{"formula": "MgPt2In", "sg": "Pmm2, #25", "xc": "PBEsol", "formation energy from the elements [eV/atom]": -0.63}
{"formula": "LaCu3Al2", "sg": "P6/mmm", "xc": "PET-OMat-S (machine-learned potential)", "formation energy from the elements [eV/atom]": -0.31}
{"formula": "Pt2IrAg", "sg": "Pmmm", "xc": "PBEsol", "formation energy from the elements [eV/atom]": 0.14}
{"formula": "HfZrZnN", "sg": "C2/m, #12", "xc": "PBEsol", "formation energy from the elements [eV/atom]": -1.07}
{"formula": "In2GeS", "sg": "I-42d", "xc": "WC", "remark": "doubtful: it includes the strain energy of another functional's geometry", "formation energy from the elements [eV/atom]": -0.21}
{"formula": "Rb2MoI4Br2", "sg": "I4/mmm, #139", "xc": "BEEF-vdW", "formation energy from the elements [eV/atom]": -1.11}
{"formula": "ZnTiO3", "sg": "Cmc21", "xc": "RPA@r2SCAN", "formation energy from the elements [eV/atom]": -2.56, "experimental value": "ZnTiO3 (R-3): formation enthalpy -309.1 kcal/mol, or -2.681 eV/atom (298 K)"}
{"formula": "Ba2IrO3", "sg": "Immm, #71", "xc": "PBEsol", "formation energy from the elements [eV/atom]": -1.99}
{"formula": "Ba4Mg2CuAuSn4", "sg": "Imm2, #44", "xc": "PBEsol", "formation energy from the elements [eV/atom]": -0.52}
{"formula": "Zr3CuAu5Al3", "sg": "Imm2, #44", "xc": "PET-OMat-S (machine-learned potential)", "formation energy from the elements [eV/atom]": -0.52}
{"formula": "MgHgZn2Se4", "sg": "R3m, #160", "xc": "r2SCAN-L", "remark": "doubtful: it includes the strain energy of another functional's geometry", "formation energy from the elements [eV/atom]": -0.76}
{"formula": "SrCo2GeP", "sg": "I4mm", "xc": "MACE-MPA-0 (machine-learned potential)", "formation energy from the elements [eV/atom]": -0.64}